## amorphous indium-gallium oxide (1:5 In:Ga), Ga atom (bonded to 5 O; 2.40 Å from the defect) at an O vacancy holding two H (charge +2; as one H on metal and a hydroxyl; the missing O was bonded to 3 Ga; nearest metals Ga at 1.9 Å, Ga at 1.9 Å, Ga at 3.1 Å, Ga at 3.8 Å and Ga at 3.9 Å)
DFT-r2SCAN results
remark: not checked against measurements; a learned potential made the glass; without the cell's charged background, about 0.2 eV higher per unit of positive charge; with the core hole its sign may differ
initial-state gallium 1s core-electron binding energy minus its mean value in the film without defects: 0.50 eV
defect-induced initial-state shift in the Ga 1s binding energy of the same atom: 0.52 eV

## amorphous Ga-Zn oxide (Ga:Zn = 1:2), Ga atom (bonded to 4 O; 2.89 Å from the defect) at an O vacancy holding two H (charge +2; as one H on metal and a hydroxyl; the missing O was bonded to 1 Ga and 3 Zn; nearest metals Zn at 1.7 Å, Zn at 2.0 Å, Zn at 2.9 Å, Ga at 3.0 Å and Zn at 3.1 Å)
DFT-r2SCAN results
remark: not checked against measurements; a learned potential made the glass; includes a lasting rearrangement of the glass; without the cell's charged background, about 0.2 eV higher per unit of positive charge; with the core hole its sign may differ
initial-state gallium 1s core-electron binding energy minus its mean value in the film without defects: -0.24 eV
defect-induced initial-state shift in the Ga 1s binding energy of the same atom: -0.07 eV

## amorphous Ga-Zn oxide (Ga:Zn = 2:1), Ga atom (with a share of the trapped electrons; neighbours O at 1.85, 1.94 and 1.99 Å; nearest metal Ga at 2.38 Å; 2.45 Å from the defect) at interstitial H (charge -1; as a hydroxyl; nearest metals Ga at 2.4 Å, Zn at 2.5 Å, Ga at 2.7 Å, Zn at 2.8 Å and Ga at 2.9 Å)
DFT-r2SCAN results
remark: not checked against measurements; a learned potential made the glass; metals trap two of the electrons; includes a lasting rearrangement of the glass; without the cell's charged background, about 0.2 eV higher per unit of positive charge; with the core hole its sign may differ
initial-state gallium 1s core-electron binding energy minus its mean value in the film without defects: 0.08 eV
defect-induced initial-state shift in the Ga 1s binding energy of the same atom: 0.16 eV

## amorphous indium-gallium oxide (1:2 In:Ga), Ga atom (bonded to 5 O; to 4 O without the defect; 2.51 Å from the defect) at interstitial H (charge -1; as a hydroxyl; nearest metals Ga at 2.5 Å, Ga at 2.5 Å, Ga at 2.5 Å, Ga at 2.6 Å and In at 2.8 Å)
DFT-r2SCAN results
remark: not checked against measurements; a learned potential made the glass; metals trap two of the electrons, and in HSE06 such forms are almost never as stable as charge +1; includes a lasting rearrangement of the glass; without the cell's charged background, about 0.2 eV higher per unit of positive charge; with the core hole its sign may differ
initial-state gallium 1s core-electron binding energy minus its mean value in the film without defects: -0.09 eV
defect-induced initial-state shift in the Ga 1s binding energy of the same atom: -0.23 eV

## amorphous In-Ga-Zn-O (In:Ga:Zn = 2:3:1), Ga atom (bonded to 5 O; 3.98 Å from the defect) at an O vacancy with one H 2.9 Å away (charge -1; as H on metal; the missing O was bonded to 1 In and 2 Ga; the metals nearest to the vacant site are Ga at 1.4 Å, Ga at 1.6 Å, In at 2.2 Å, Ga at 2.8 Å and Ga at 3.5 Å)
DFT-r2SCAN results
remark: not checked against measurements; a learned potential made the glass; metals trap two of the electrons, and in HSE06 such forms are almost never as stable as charge +1; without the cell's charged background, about 0.2 eV higher per unit of positive charge; with the core hole its sign may differ
initial-state gallium 1s core-electron binding energy minus its mean value in the film without defects: 0.12 eV
defect-induced initial-state shift in the Ga 1s binding energy of the same atom: -0.19 eV

## amorphous Ga2O3, Ga atom (bonded to 4 O; 3.15 Å from the defect) at an O vacancy (charge +2; the missing O was bonded to 3 Ga; nearest metals Ga at 1.9 Å, Ga at 1.9 Å, Ga at 2.0 Å, Ga at 3.1 Å and Ga at 3.2 Å)
DFT-r2SCAN results
remark: not checked against measurements; a learned potential made the glass; without the cell's charged background, about 0.2 eV higher per unit of positive charge; with the core hole its sign may differ
initial-state gallium 1s core-electron binding energy minus its mean value in the film without defects: -0.06 eV
defect-induced initial-state shift in the Ga 1s binding energy of the same atom: 0.04 eV

## amorphous In-Ga-Zn-O (In:Ga:Zn = 1:2:1), Ga atom (bonded to 4 O; 3.61 Å from the defect) at an O vacancy (charge 0; the missing O was bonded to 1 In and 2 Ga; nearest metals Ga at 1.5 Å, Ga at 1.8 Å, In at 2.9 Å, In at 2.9 Å and Zn at 3.2 Å)
DFT-r2SCAN results
remark: not checked against measurements; a learned potential made the glass; with the core hole its sign may differ
initial-state gallium 1s core-electron binding energy minus its mean value in the film without defects: -0.10 eV
defect-induced initial-state shift in the Ga 1s binding energy of the same atom: 0.11 eV

## amorphous indium-gallium oxide (1:1 In:Ga), Ga atom (bonded to 5 O; to 4 O without the defect; 3.98 Å from the defect) at an O vacancy (charge +2; the missing O was bonded to 1 In and 2 Ga; nearest metals In at 2.2 Å, Ga at 2.4 Å, Ga at 2.8 Å, In at 2.9 Å and In at 3.4 Å)
DFT-r2SCAN results
remark: not checked against measurements; a learned potential made the glass; includes a lasting rearrangement of the glass; without the cell's charged background, about 0.2 eV higher per unit of positive charge; with the core hole its sign may differ
initial-state gallium 1s core-electron binding energy minus its mean value in the film without defects: 0.21 eV
defect-induced initial-state shift in the Ga 1s binding energy of the same atom: 0.08 eV

## amorphous Ga-Zn oxide (Ga:Zn = 1:1), Ga atom (bonded to 4 O; 3.40 Å from the defect) at an O vacancy (charge 0; the missing O was bonded to 1 Ga and 2 Zn; nearest metals Ga at 1.4 Å, Zn at 1.5 Å, Zn at 1.8 Å, Ga at 3.3 Å and Ga at 3.4 Å)
DFT-r2SCAN results
remark: not checked against measurements; a learned potential made the glass; with the core hole its sign may differ
initial-state gallium 1s core-electron binding energy minus its mean value in the film without defects: 0.12 eV
defect-induced initial-state shift in the Ga 1s binding energy of the same atom: 0.02 eV

## amorphous In-Ga-Zn-O (In:Ga:Zn = 1:4:1), Ga atom (bonded to 5 O; to 4 O without the defect; 3.35 Å from the defect) at interstitial H (charge -1; as H on metal; nearest metals In at 1.8 Å, Ga at 2.2 Å, Ga at 2.5 Å, Ga at 2.7 Å and In at 2.8 Å)
DFT-r2SCAN results
remark: not checked against measurements; a learned potential made the glass; usually not the lowest form at this charge; includes a lasting rearrangement of the glass; without the cell's charged background, about 0.2 eV higher per unit of positive charge; with the core hole its sign may differ
initial-state gallium 1s core-electron binding energy minus its mean value in the film without defects: -0.23 eV
defect-induced initial-state shift in the Ga 1s binding energy of the same atom: -0.44 eV

## amorphous Ga-Zn oxide (Ga:Zn = 5:1), Ga atom (bonded to 4 O; 3.59 Å from the defect) at an O vacancy holding two H (charge 0; as two H on metals; the missing O was bonded to 3 Ga; nearest metals Ga at 1.7 Å, Ga at 1.9 Å, Ga at 2.1 Å, Zn at 2.9 Å and Ga at 3.0 Å)
DFT-r2SCAN results
remark: not checked against measurements; a learned potential made the glass; with the core hole its sign may differ
initial-state gallium 1s core-electron binding energy minus its mean value in the film without defects: 0.09 eV
defect-induced initial-state shift in the Ga 1s binding energy of the same atom: -0.14 eV